Compound & Symmetry & Case & Theory & Remark & Result \\
\hline
O_As defect near the interface between Al2O3 and As-terminated In0.5Ga0.5As(001) & - & top interface Al2O3/In0.5Ga0.5As(001) with As termination, no. 1, 4.4 Å on the In0.5Ga0.5As side & HISS & one site in one model; a metastable level in HSE06; includes a wider rearrangement of the stack; the same calculation in HSE06 missed its lab check & (0/-1) charge transition level above the VBM of In0.5Ga0.5As 0.40 eV \\
clean Cu(111) & - & (dimethylamino)trimethylsilane adsorbed, A = 0.88 nm² per cell & transition-state theory on optB88-vdW//r2SCAN+rVV10 & not checked against measurements & Arrhenius desorption activation energy of the intact molecule at 250 °C 0.73 eV; common logarithm of k_des in s⁻¹ for the molecularly adsorbed species leaving intact at 150 °C 9.2; common logarithm of k_des in s⁻¹ for the molecularly adsorbed species leaving intact at 250 °C 10.9; common logarithm of k_des in s⁻¹ for the molecularly adsorbed species leaving intact at 350 °C 12.0; common logarithm of k_des in s⁻¹ for the molecularly adsorbed species leaving intact at 450 °C 12.8 \\
gas-phase dissociation InMe(OSiH3) → In(OSiH3) + CH3 & - & - & r2SCAN-D4//ωB97X-D3(BJ) & not checked against measurements & bond cleavage energy at 0 K 0.53 eV \\
one H2S molecule on unsupported monolayer h-BN containing a four-vacancy cluster (one N site and its three first neighbors) with substitutional O at its 6 edge sites & - & - & RPBE-D3(0) on r2SCAN+rVV10 geometries & r2SCAN+rVV10 missed its lab check on the few such cases measured & E_ads (physisorption, negative = bound) -0.300 eV \\
aminated monoclinic HfO2(001), with 3.8 bridging NH2 and 3.8 bridging OH per nm² & - & band of the O-H stretch of hydrogen-bonded OH bonded to two Hf (4 modes per cell), 1.1 nm² cell & r2SCAN+rVV10 & such values missed their lab check in r2SCAN+rVV10 & intensity-weighted mean harmonic frequency 3061 cm^-1; harmonic wavenumber after deuteration (H → D) 2233 cm^-1 \\
extra Ru atom in FSG dielectric (SiOF) (7% F) & - & defect charge +1, EF at mid-gap, mean over cells (lowest-energy site in each) & HSE06 on r2SCAN geometries & not checked against measurements; the glass is a bond-switching model & dissolution energy with respect to a free Ru atom -1.49 eV \\
inward diffusion of F at the Si-terminated C54-TiSi2(111) surface & - & axes a < b < c, the most weakly bound atom of an adsorbed layer of 10.3 F atoms/nm² (7 per cell), with the others left on the surface, from its most stable site on the surface to that up to 2.15 Å deep & rev-vdW-DF2 + harmonic transition-state theory & not checked against measurements; the clean surface is partly reconstructed; the layer reconstructs the surface, and other reconstructions may be lower; a whole plane shifted sideways, so it may depend on the slab's size; the saddle leads to a state with a displaced host atom & base-10 logarithm of the rate constant in s⁻¹ at 200 °C -31.5; base-10 logarithm of the rate constant in s⁻¹ at 300 °C -23.7; base-10 logarithm of the rate constant in s⁻¹ at 400 °C -18.2 \\
nickel monoaluminide & Pm-3m & Ga diffusing by the vacancy mechanism, on the Ni sublattice, in a pair with one Ni vacancy & r2SCAN meta-GGA & not checked against measurements; an upper bound; activation energies built on it missed their lab check & migration energy for three-dimensional diffusion 2.89 eV; highest transition-state energy among the impurity hops, referenced to the ground-state impurity–vacancy complex 1.19 eV \\
gas-phase reaction AlH2F → AlH + HF & - & - & transition-state theory on CCSD(T)//PBE0-D3(BJ) & not checked against measurements & common logarithm of the unimolecular rate coefficient in the high-pressure limit (s⁻¹), 200 °C -23.7; common logarithm of the unimolecular rate coefficient in the high-pressure limit (s⁻¹), 300 °C -17.2; common logarithm of the unimolecular rate coefficient in the high-pressure limit (s⁻¹), 400 °C -12.5 \\
polar orthorhombic (Pca21) HfO2 with Y on 6.25% of the cation sites, compensating vacancies on 1.56% of the O sites and uncompensated vacancies on 3.12% of the O sites & - & stress-free, one quasi-random Hf30Y2O61 cell, single domain, axis 1 the long one and 3 along the polarization as counted from fluorite & DFT-LDA & not checked against measurements; an electronic state is unsure & piezoelectric strain constant d33 -3.6 pm/V; piezoelectric strain constant d31 -0.6 pm/V; piezoelectric strain constant d32 -1.7 pm/V; piezoelectric strain constant d15 -1.1 pm/V; piezoelectric strain constant d24 7.2 pm/V; film piezoelectric modulus d33,f under substrate clamping, along c -4.40 pm/V \\
single Co atom on freestanding pristine monolayer 1H-MoTe2 & - & adatom binding site, substrate supercell of 63 atoms & r2SCAN+rVV10 & - & E_HOMO vs. vacuum level on the side with the atom -4.46 eV; LUMO energy relative to the vacuum level on the atom's side -3.80 eV \\
amorphous In-Zn oxide (In:Zn = 1:1) & - & O atom (bonded to 1 In and 2 Zn; 3.06 Å from the defect) at an O vacancy holding one H (charge -1; as H on metal; the missing O was bonded to 1 In and 3 Zn; nearest metals Zn at 1.8 Å, Zn at 2.1 Å, In at 2.2 Å, Zn at 2.4 Å and Zn at 3.3 Å) & r2SCAN meta-GGA & such values missed their lab check; a learned potential made the glass; it may ionize in a larger cell; metals trap two of the electrons, and in HSE06 such forms are almost never as stable as charge +1 & C_Q (e²qQ/h) of ¹⁷O 4.76 MHz; quadrupolar asymmetry parameter ηQ 0.70 \\
gaseous MoClBr2⁻ & - & quintet, anion of: dibromochloromolybdenum & ωB97X-D3(BJ) & - & harm. freq. (mode 1/6, ascending) 17 cm^-1; harm. freq. (mode 2/6, ascending) 66 cm^-1; harm. freq. (mode 3/6, ascending) 77 cm^-1; harm. freq. (mode 4/6, ascending) 214 cm^-1; harm. freq. (mode 5/6, ascending) 265 cm^-1; harm. freq. (mode 6/6, ascending) 324 cm^-1 \\
pristine β-Si3N4(0001) & - & Cl atom (bonded to Zr) of intact adsorbed ZrCl4, surface coverage 0.67 nm⁻² & PBEsol ΔSCF on r2SCAN+rVV10 geometries & its lab check passed, but had no case like this; the surface is metastable, as it has a lower form & binding energy Eb of the chlorine 2p3/2 level with respect to the vacuum level of the surface without adsorbates (calibrated to one measured line) 203.83 eV \\
bare Rh(111) & - & surface Rh atom (bonded to 9 Rh, and to Cl of the adsorbate; 0.1 Å above the adsorbate-free surface's top heavy atom) beside intact adsorbed HCl, coverage 1.01 per nm² & PBEsol ΔSCF on r2SCAN+rVV10 geometries & at best metastable, as a reacted form is lower & EB(Rh 3d5/2) (EF = 0, calibrated to one experimental line) 306.91 eV; EB(Rh 3d5/2) − EB(substrate Rh 3d5/2) -0.31 eV \\
MgAl2O4 spinel & Fd-3m & B on Al's site & HSE06 hybrid DFT & - & zero-phonon line (ZPL) for electron capture at q = +1 6.07 eV; lattice relaxation energy for electron capture by the +1 charge state 1.35 eV; average phonon energy for electron capture in charge state +1 76 meV; lower bound on the Huang–Rhys factor S for electron capture in charge state +1 17.6; classical nonradiative multiphonon (NMP) barrier for electron capture in charge state +1 4.13 eV; Eem (radiative e⁻ capture, initial charge +1) 4.72 eV \\
cyclo[CH2CH2CH2CHCH]_ads → cyclo[CH2CH2CHCHCH]_ads + H_ads at the nickel (111) surface & - & - & harmonic transition-state theory on RPBE//rev-vdW-DF2 & - & base-10 logarithm of the per-site reverse rate constant in s⁻¹ at 300 °C and unit coverages 8.4; log10 of the reaction probability per gas-surface collision at 300 °C -9.9 \\
SiH4 adsorbed on Mo(110) precovered with 1.7 (CH3)3CN per nm² & - & 1.75 nm² cell & rev-vdW-DF2 & an adsorbed state may be short-lived; it may split as it lands & q_ads (Bader) -0.71 e; work function change upon adsorption, ΔΦ -0.02 eV; wavenumber of the stiffest harmonic adsorbate mode 2124 cm^-1 \\
Y interstitial in a-Si4O5N2 & - & lowest-energy site per supercell, averaged over supercells & DD-PBE0 on r2SCAN geometries & not checked against measurements; a learned potential made the glass; an electronic state is unsure & trap level Et − Ev (0/+1) 4.48 eV \\
Σ77 (645)[11-2] symmetric tilt grain boundary in CsCl-type RhAl & - & - & PBEsol + Landauer transport & the same calculation in r2SCAN missed its lab check on pure metals' clean boundaries & ASR (area-specific resistance) 2.92 fΩ m²; mean electron reflectivity 55.7 %; G/A (Landauer) 0.1908 ×10¹⁵ S/m² \\
a single Co adatom on Al(111) & - & unreacted with the surface & RPBE & the same calculation in r2SCAN+rVV10 missed its lab check & energy required to remove the adatom from the surface to vacuum as a free atom 3.13 eV \\
gaseous WCp⁺ & - & quintet, cation of: (cyclopentadienyl)tungsten & B2GP-PLYP-D3(BJ)//ωB97X-D3(BJ) & a ground state's spin is unsure; the ion may have a lower form & triplet energy relative to the quintet (without ZPE) -0.04 eV \\
clean hexagonal La2O3(0001) surface & - & reaction La* + SnCl4(g) → [1 Sn in La's place, with 1 Cl adsorbed]* + LaCl3(g) at a top La atom (originally bonded to 6 O), surface area of 1.20 nm² per cell & RPBE//r2SCAN+rVV10 & not checked against measurements & reaction energy for the conversion step 0.67 eV \\
the aqueous cleavage of the Si-O bond of Si(OSiH3)2(CH3)-OSiH3 (a cluster model of a low-k organosilicate) by water (helped by HF) & - & 3 further explicit waters, etchant at 1 mol/L, an alternative to the lowest path found, associative path & r2SCAN-D4/SMD//B3LYP-D4 & this method missed its lab check & Gibbs free energy barrier at 25 °C (largest rise from the reactants or any preceding minimum) 94.2 kJ/mol \\
the gas-phase ion-pair formation e⁻ + V(O)H → VH⁺ + O⁻ + e⁻ & - & - & ωB97M-V//ωB97X-D3(BJ) & not checked against measurements; unsure, as CCSD(T) disagrees & 0 K thermochemical threshold energy 11.63 eV \\
a (100) superlattice of rutile TiO2 and ZrO2 & - & 2 and 2 cation planes in turn, stress-free, space group Pc, the ideal rutile cell's axes & DFT-LDA & not checked against measurements & length of lattice vector a 4.679 angstrom; b lattice parameter 4.668 angstrom; lattice parameter c 3.119 angstrom; V per formula unit 34.07 Å³; maximum absolute deviation of the lattice angles α, β, γ from 90° 0.2 deg \\
hydrogenated amorphous silicon carbon nitride (SiCN:H) with 39 at.% H (model composition Si36N22C28H54) & - & reaction Si-C + H2O → Si-OH + H-C of one molecule with one Si-C bond, lowest of all such bonds tested & PBE0-D3(BJ) on r2SCAN+rVV10 geometries & barely checked against measurements; the glass is a bond-switching model; probably about 0.2 eV too low, to judge by coupled cluster on molecules & reaction barrier measured from the free molecule and the empty glass 0.59 eV \\
gaseous SnCl2Br⁺ & - & cation of: bromodichlorotin & ωB97M-V//ωB97X-D3(BJ) & - & spin multiplicity of the ground state 1 \\
Sn_Ru substitution at the Σ3 (112)[1-10] STGB in CsCl-type RuAl & - & solute coverage of 4.59 nm⁻² & r2SCAN meta-GGA & the solute changed the boundary's structure & shortest tin-aluminum distance 2.58 angstrom; shortest tin-ruthenium distance 2.63 angstrom; Q_Bader of solute Sn -0.32 e; change in grain boundary normal expansion with respect to the clean boundary 0.24 angstrom \\
non-crystalline TiO2 with 4.1 surface OH groups per square nanometer & - & reaction O-H* + Ru(tmm)(CO)3 → O-Ru(CO)3(tmm·H)* (Ru(tmm)(CO)3 = tricarbonyl(trimethylenemethane)ruthenium) at a full inhibitor layer of pyridine (bound by pyridine + H* → C5H6N*; 1.4 per nm²), A = 1.46 nm² per cell & r2SCAN+rVV10 & not checked against measurements; one patch of a glass that a learned potential made; the reference layer relaxed to a lower form & reaction energy before product desorption, relative to the separated reactants -0.50 eV \\
glassy InGaZnO4 & - & O atom (bonded to 3 In; 3.81 Å from the defect) at an O vacancy (charge 0; the missing O was bonded to 2 In and 1 Ga; nearest metals Ga at 1.7 Å, In at 1.9 Å, In at 2.7 Å, In at 3.5 Å and In at 3.6 Å) & LAK on r2SCAN geometries & such values missed their lab check; a learned potential made the glass & C_Q (e²qQ/h) of ¹⁷O 4.04 MHz \\
lanthanum palladium phosphide (LaPdP) & P6_3/mmc & r²SCAN geometry & r2SCAN + Boltzmann transport with a constant mean free path & this method missed its lab check; the mean Hall coefficient's sign depends on the scattering that is assumed; the bands' parts of the mean Hall coefficient nearly cancel, so unequal scattering could change even its sign; so anisotropic that a polycrystal's value can lie far from the mean & normal Hall coefficient at 295 K (low field along a, negative for n-type conduction) -14.7 ×10⁻¹⁰ m³/C; normal Hall coefficient at 295 K in a weak magnetic field parallel to c (negative for n-type conduction) -1.55 ×10⁻¹⁰ m³/C; 295 K ordinary Hall coeff. (low field, avg. over directions, − for electrons, + for holes) -10.3 ×10⁻¹⁰ m³/C \\